Simulation summary

Calculations on the gas-phase DEA channel SiF3(O2CH) + e⁻ → SiF2(O2CH)⁻ (rearranged) + F with PBE0-D3(BJ)//ωB97X-D3(BJ) (remark: not checked against measurements) yield a thermodynamic threshold (T = 0 K) of 4.13 eV.
With HSE06 on r²SCAN geometries, we obtain for an O atom (bonded to 3 In and 1 Zn; 2.71 Å from the defect) at an O vacancy (charge 0; the missing O was bonded to 3 In and 1 Zn; nearest metals In at 1.7 Å, Zn at 1.7 Å, In at 2.3 Å, In at 2.6 Å and Ga at 3.6 Å) in amorphous form of InGaZnO4 (remark: such values missed their lab check; a learned potential made the glass) a ¹⁷O quadrupolar coupling constant C_Q of 2.88 MHz.
Calculations on the reaction Si-O + HF → Si-F + H-O of one molecule with one Si-O bond in amorphous SiO2 network (at one 1.65 Å bond picked for a low product, with the attacked Si bonded to 4 O, and the leaving O to 2 Si at an angle of 157° to the bond) with transition-state theory on r²SCAN+rVV10 (remark: not checked against measurements; a learned potential made the glass; may be several orders of magnitude too high; no tunnelling or back reaction) yield an intrinsic rate constant at 25 °C with the molecule in place at the bond (log10 of the value in s⁻¹) of -1.3 and a base-10 logarithm of the per-bond reaction rate in s⁻¹ under equilibrium with the gas phase (p = 1 bar, T = 25 °C) of -4.1.
With PBEsol, we obtain for W_5 cluster adsorbed on a freestanding MoS2 monolayer with a top-side S vacancy concentration of 1/16 (lowest form found, unreacted with the surface) (remark: the same calculation in r2SCAN+rVV10 missed its lab check; rests on an intact structure that is metastable against reacting with the surface) a formation energy per atom relative to the bulk metal of 2.70 eV and a per-atom atomisation energy of the adsorbed cluster into gas-phase atoms, leaving the clean slab of 6.44 eV.
Calculations on gaseous Mn(allyl) (name: (allyl)manganese) with ωB97M-V//ωB97X-D3(BJ) (remark: the quintet is spin-contaminated, so the true gap may differ much) yield an electronic energy of the S = 2 state relative to the S = 3 state of 0.16 eV.
With r2SCAN, we obtain for Ti at the Σ5 (310)[001] symmetric tilt grain boundary in fcc Cu (one solute atom per 0.81 nm²) (remark: not checked against measurements) a solute segregation energy at the as-cleaved fracture surface, no redistribution to more stable sites, relative to a substitutional site in bulk Cu (negative means attraction to the surface) of 0.28 eV.
With r²SCAN+rVV10, we obtain for Ru_6/NiAl(110) (clean surface) (lowest form found, unreacted with the surface) (remark: this method missed its lab check; a larger cell may hold a lower, longer shape) a binding energy per atom relative to isolated adatoms (positive = bound) of 0.66 eV, an E_(N−1) + E1 − EN (adsorbed clusters and isolated adatom) of 0.92 eV, a formation energy per atom relative to the bulk metal of 1.46 eV, a per-atom atomisation energy of the adsorbed cluster into gas-phase atoms, leaving the clean slab of 5.21 eV, an E_4 + E_2 − EN (adsorbed clusters, N the total number of atoms) of 1.26 eV and an E_3 + E_3 − EN (adsorbed clusters, N the total number of atoms) of 2.27 eV.
Calculations on gas-phase ligand exchange between B(CH3)3 and AlH3 to form BH(CH3)2 and AlH2(CH3) with CCSD(T)//ωB97X-D3(BJ) (remark: not checked against measurements) yield a 298 K reaction enthalpy of 7.8 kJ/mol.
Calculations on the reaction NH* + O* → OH* + N* on Si-terminated tetragonal WSi2(112) with optB88-vdW//rev-vdW-DF2 (remark: the same calculation in rev-vdW-DF2 missed its lab check; the surface itself rearranges) yield an energy barrier measured from the isolated adsorbed reactants of 0.74 eV.
Calculations on the N dopant at the O site of amorphous In-Ga-O with cation ratio In:Ga = 1:2 (at an O site originally bonded to Ga at 1.88 Å, Ga at 1.94 Å, Ga at 2.03 Å, Ga at 2.07 Å) with HSE06 (remark: a learned potential made the glass; not checked against measurements, and a related check on crystals missed; one site in one model) yield a (+1/-1) thermodynamic transition level above the valence band edge of 2.01 eV.
Calculations on the reaction Pb(acac)* + F* → Pb vacancy + PbF(acac)(g) at a top Pb atom (originally bonded to 7 F) on β-PbF2(111) (1.35 nm² cell) with r²SCAN+rVV10 (remark: not checked against measurements; the vacancy's form may be peculiar to r2SCAN+rVV10) yield an energy change on desorption of the etch product of 2.57 eV.
Calculations on SiCl2 adsorbed on bare monoclinic HfO2(-111) (coverage 0.76 per nm², intact) with rev-vdW-DF2//r²SCAN+rVV10 (remark: not checked against measurements; a bond of the surface opens) yield an adsorption energy (negative if bound) of -0.88 eV.
Calculations on Cl on O's site in amorphous In-Ga-Zn oxide (In:Ga:Zn = 3:2:1) (charge +1, as a chloride ion, with Cl bonded to In at 2.51 Å, Zn at 2.58 Å, In at 2.64 Å) with r2SCAN (remark: a learned potential made the glass) yield a highest local vibrational mode frequency of the defect (harmonic, frozen host) of 270 cm^-1 and a Bader effective charge of that Cl of -0.63 e.
With harmonic transition-state theory on r²SCAN+rVV10//rev-vdW-DF2, we obtain for the dissociation of adsorbed MoO2(NH3)Br into adsorbed MoO2(NH2)Br and H on Mo/N-terminated β-Mo2N(001) (remark: the same calculation in rev-vdW-DF2 missed its lab check on barriers) a lg(k_fwd/s⁻¹) at 200 °C of 7.9, a lg(k_fwd/s⁻¹) at 300 °C of 8.7, a lg(k_fwd/s⁻¹) at 400 °C of 9.2 and a base-10 logarithm of the per-site reverse rate constant in s⁻¹ at 300 °C and unit coverages of -2.0.
With transition-state theory with Eckart tunneling on PBE0-D3(BJ)//ωB97X-D3(BJ), we obtain for the gas-phase abstraction Cu(dmap)2 + H → Cu(CH3N(CH3)CHCH(CH3)O)(dmap) + H2 (dmap: 1-dimethylamino-2-propoxide) (remark: not checked against measurements) a log10 of the high-pressure-limit rate constant (cm³ molecule⁻¹ s⁻¹) at 100 °C of -11.9, a log10 of the high-pressure-limit rate constant (cm³ molecule⁻¹ s⁻¹) at 200 °C of -11.7, a log10 of the high-pressure-limit rate constant (cm³ molecule⁻¹ s⁻¹) at 300 °C of -11.5 and a log10 of the high-pressure-limit rate constant (cm³ molecule⁻¹ s⁻¹) at 400 °C of -11.3.
Calculations on one H2O molecule in amorphous Si-O-C network in which 9% of the atoms are C and none are H (model stoichiometry Si42C10O64) (at one cell's lowest site, centred 2.61 Å from the nearest atom of the undisturbed glass, closest contact H to O 2.09 Å, at rest) with r²SCAN+rVV10 (remark: the glass is a bond-switching model; for the intact gas, which may also react with the glass) yield a harmonic wavenumber ν̃ of the highest-frequency guest mode in a rigid glass matrix of 3830 cm^-1, a 2nd highest harmonic frequency of the guest (host atoms fixed) of 3720 cm^-1, a 3rd highest harmonic frequency of the guest (host atoms fixed) of 1600 cm^-1, a 4th highest harmonic frequency of the guest (host atoms fixed) of 490 cm^-1, a 5th highest harmonic frequency of the guest (host atoms fixed) of 430 cm^-1 and a 6th highest harmonic frequency of the guest (host atoms fixed) of 280 cm^-1.
Calculations on the 28 Zn atoms in amorphous In-Ga-Zn oxide (In:Ga:Zn = 2:1:2) (defect-free, quenched sample 1) with r2SCAN (remark: not checked against measurements; a learned potential made the glass) yield a Zn 1s XPS binding energy shift from the all-Zn average (initial-state approximation, mean of the 21 sites coordinated to 4 O) of 0.04 eV and a Zn 1s XPS binding energy shift from the all-Zn average (initial-state approximation, mean of the 6 sites coordinated to 5 O) of -0.17 eV.
With PBEsol ΔSCF on r²SCAN+rVV10 geometries, we obtain for a surface Al atom (bonded to F and 2 O, and to F of the adsorbate; 1.0 Å below the adsorbate-free surface's top heavy atom) beside intact adsorbed SiF4 on am-Al2O3 with a surface F concentration of 7.2 at./nm² (coverage 0.90 per nm²) (remark: its lab check passed, but had no case like this; one small patch, and a learned potential made the glass; the surface is metastable, as it has a lower form; at best metastable, as a reacted form is lower; a bond of the surface opens) an EB(Al 2p3/2) − EB(substrate Al 2p3/2) of 0.31 eV.
With ωB97M-V//ωB97X-D3(BJ), we obtain for the gas-phase dissociative ionization e⁻ + WO2F2 → WO2F⁺ + F + 2 e⁻ (remark: not checked against measurements) a thermodynamic threshold (T = 0 K) of 15.89 eV.
With r²SCAN+rVV10, we obtain for a shorted capacitor of tetragonal (P42/nmc) HfO2 (100) between W(110) electrodes (8 cation planes thick, clamped to the polar phase's lattice, pseudocubic indices, fourfold axis in the plane along the polar phase's long axis, bcc W strained to fit the film, abrupt single-domain model) (remark: not checked against measurements) a relative energy E_rel (reference: same electrode/film/electrode stack with a polar film) of 87 meV per formula unit and a part of the energy relative to the polar capacitor that comes from the two interfaces and the field of -0.03 J/m².
Calculations on the reaction C6H6* → cyclo[CCHCHCHCHCH]* + H* on Si-terminated tetragonal MoSi2(112) precovered with 16.9 Si per nm² (1.24 nm² cell) with harmonic transition-state theory on optB88-vdW//rev-vdW-DF2 (remark: the same calculation in rev-vdW-DF2 missed its lab check on clean surfaces' barriers; the layer has a lower arrangement that the search missed; the surface itself rearranges; counts from the reactant's rearranged layer; the top may be too high, as its layer is in a higher form than the reactant's) yield a log10 of the reactive sticking coefficient at 300 °C of -9.9.
With r²SCAN + transition-state theory with a kT/h prefactor, we obtain for an As dangling bond (backed by two Ga and one As) near the interface of Al2O3 on As-terminated GaAs(001) (1.2 Å into the GaAs from interface 1, the upper As-terminated (001) face of GaAs against Al2O3, total charge +1, reaction: As-H + H in a bond of the channel → bare As + H2) (remark: one path at one site in one model; a route with other bond changes is lower; the bonds that change differ from those named; not checked against measurements) a log10 of the ZPE-corrected forward rate constant in s⁻¹ at 125 °C of -10.9 and a log10 of the ZPE-corrected forward rate constant in s⁻¹ at 400 °C of -0.9.
Calculations on the surface reaction CH2CH* + O* ⟶ C2H2* + OH* on the Rh(211) slab with r²SCAN+rVV10//rev-vdW-DF2 (remark: not checked against measurements; the slab's lower magnetic state isn't used) yield a reaction energy E_rxn, non-interacting separate adsorbates of -0.78 eV.
Calculations on gaseous SbO2F (name: fluorodioxoantimony) with ωB97M-V//ωB97X-D3(BJ) yield an O 2p character of the orbital vacated on vertical ionization of 93 % and a √⟨r²⟩ of the orbital emptied upon vertical ionization of 1.2 angstrom.
With PBEsol (partly with r²SCAN force constants) + T-matrix and Boltzmann transport, we obtain for K replacing Mg (K_Mg) in MgO (charge -1, no free-carrier scattering, 1e20 defects/cm³) (remark: the same calculation in r2SCAN missed its lab check on dopants that give free carriers; the defect's scattering is probably a little low) a suppression of the phonon thermal conductivity at 300 K of 21 % and an increase in thermal resistivity at 300 K of 4.8 m K/kW.
With ωB97M-V//PBE0-D3(BJ), we obtain for the gas-phase reaction [GaCl2(NH2)]2 → 2 GaCl2(NH2) (remark: not checked against measurements) a dissociation enthalpy at 298 K of 225.3 kJ/mol, a Gibbs free energy change of the reaction at 298 K and 1 bar of 160 kJ/mol, a Gibbs free energy change of the reaction at 500 K and 1 bar of 113 kJ/mol and a Gibbs free energy change of the reaction at 700 K and 1 bar of 66 kJ/mol.
With rev-vdW-DF2, we obtain for splitting of CH2OH* into co-products CH2* and OH* on the (110) face of molybdenum (remark: this method missed its lab check) an intrinsic activation energy of the surface step, from the adsorbed reactant of 0.21 eV.
Calculations on the reaction ring-C6* → chain-C6* on Si-terminated IrSi(011) (axes b < a < c) (chain-C6: a chain of bare carbon atoms, ring-C6: a ring of bare carbon atoms) with rev-vdW-DF2 yield a C–C distance at the transition state (breaking bond) of 1.98 angstrom, a magnitude of the imaginary frequency at the transition state in the rigid-slab approximation of 460 cm^-1, a net charge on the adsorbate at the saddle point (Bader partitioning) of -2.41 e and an E_ZPE(TS) − E_ZPE(IS) of -0.07 eV.
With r²SCAN+rVV10, we obtain for Mo_6 cluster on the clean Ti-terminated TiN(111) surface (lowest form found, unreacted with the surface) (remark: this method missed its lab check; a larger cell may hold a lower, longer shape; the program warned about an electronic state; the slab's magnetism may be an artefact) a binding energy per atom relative to isolated adatoms (positive = bound) of 1.01 eV and an E_(N−1) + E1 − EN (adsorbed clusters and isolated adatom) of 1.23 eV.
With ωB97X-D3(BJ), we obtain for the reactant complex of the gas-phase abstraction Rh(C2H4)2(acac) + CH3 → Rh(CH3C(O)CHC(CH2)O)(C2H4)2 + CH4 (doublet; acac: acetylacetonate) a d(C–H) for the bond broken by the reaction of 1.10 angstrom, a Mayer bond order for the carbon–hydrogen bond that undergoes cleavage in the reaction of 0.95, a C–H separation for the bond created by the reaction of 4.50 angstrom and a Mayer bond order of the C–H bond formed in the reaction of 0.00.
Calculations on aqueous Si-Ge scission with OH⁻ as the etching species (Si(GeH3)2(OH)-GeH3 cluster for SiGe) (3 further explicit waters, etchant at 1 mol/L, associative path) with ωB97M-V/C-PCM//B3LYP-D4 (remark: this method missed its lab check; the change with temperature is unreliable; ωB97M-V's barriers for Ge and SiGe are far above those from measured etch rates) yield a log10 of the reaction rate per bond in 1/s from the Eyring equation at 80 °C with 1 M etchant of 5.3.
With DD-r²SCAN, we obtain for a substitutional Ag dopant (Ag_C) in cubic diamond (C) (in its lowest form at each charge) (remark: the spin is unsure) a relaxation volume ΔV_rel of the -1 charge state, Fermi energy at the valence band edge of 14.3 Å^3, a relaxation volume of the defect with charge -1, electron chemical potential at the CBM of 13.5 Å^3, a dΔE_f/dε for (001) in-plane biaxial strain (positive in tension), q = -1, εF = 0 at the VBM of -750 meV/%, a lowest slope of formation energy vs. tensile strain among defect orientations, uniaxial stress along [110], charge -1, Fermi level at the valence band maximum of -419 meV/% and a max. dE_f/dε over orientations (uniaxial stress ∥ [110], tensile ε > 0, q = -1, EF = E_VBM) of -324 meV/%.